Simulation summary

Crystal & Space group & System & Method & Average outward displacement of the defect's nearest neighbors [Å] & Largest host-atom relaxation distance [Å] \\
\hline
MnNiTi2O6 & R3 & neutral Mn-on-Ni antisite, 40-atom cell & DFT (PBE) & 0.031 & 0.038 \\
YPt$_{2}$Si$_{2}$ & P4/nmm, no. 129 & neutral Pt-on-Si antisite defect (Pt$_{Si}$) (5-fold site), supercell of 30 atoms & r2SCAN meta-GGA & 0.182 & 0.278 \\
KNaLi$_{2}$Te$_{2}$ & Pmma, no. 51 & neutral Te monovacancy (V$_{Te}$) (site 1 of 2), supercell of 24 atoms & DFT (PBEsol) & 0.009 & 0.114 \\
ZrTiO$_{4}$ & I$\bar{4}$m2, no. 119 & neutral Ti monovacancy (V$_{Ti}$), supercell of 30 atoms & DFT (PBE) & 0.201 & 0.840 \\
CuGaW2O8 & P2 & neutral Cu-on-W antisite (6-fold site), 24-atom cell & DFT (PBE) & 0.099 & 0.203 \\
GeSi$_{3}$O$_{8}$ & Pmmm, no. 47 & neutral O monovacancy (V$_{O}$) (site 3 of 4), supercell of 36 atoms & DFT (PBE) & -0.187 & 0.710 \\
WSiC$_{2}$ & P3m1, no. 156 & neutral C monovacancy (V$_{C}$) (next to 4 Si), -0.5% biaxial strain in the (0001) plane of the ordered structure, 32-atom supercell & DFT (PBEsol) & 0.209 & 0.618 \\
TaNb$_{5}$C$_{6}$ & P$\bar{6}$, no. 174 & neutral Nb monovacancy (V$_{Nb}$) (site 4 of 4), supercell of 36 atoms & DFT (PBEsol) & 0.417 & 1.042 \\
MgGa$_{2}$GeN$_{4}$ & I$\bar{4}$, no. 82 & neutral Mg monovacancy (V$_{Mg}$), supercell of 32 atoms & DFT (PBEsol) & 0.154 & 0.159 \\
Al5As4Sb & I-4m2 & neutral As vacancy (site 2 of 2), 30-atom cell & DFT (PBEsol) & -0.276 & 0.336 \\
Ba$_{2}$ZrPbO$_{6}$ & Fm$\bar{3}$m, no. 225 & neutral Pb-on-Ba antisite defect (Pb$_{Ba}$), supercell of 40 atoms & DFT (PBEsol) & -0.004 & 0.014 \\
NbWS2Se2 & P-6m2 & neutral Nb vacancy, 24-atom cell & PBE+D3(BJ) & -0.017 & 0.054 \\